Simulation summary

At the DFT-LDA level, MoPt4Si6Ta (Pm) shows a calculated E_gap of 0.00 eV.

According to GGA-PBE, YGaN2 (P4/mmm) (at 3 GPa) has a Hill shear modulus of 105.0 GPa, a polycrystalline Young's modulus (Hill) of 260.1 GPa, a C11 of 322.1 GPa, a C12 of 69.29 GPa, a C13 of 103.7 GPa and a C33 of 296.6 GPa.